Computed values

HfRhNiZn (space group #119)
functional: r2SCAN meta-GGA
E$_{f}$: -0.62 eV atom⁻¹

14H-PbI2 (space group P3m1), sheet, 4 layers
functional: TASK
electron affinity (EA): 2.91 eV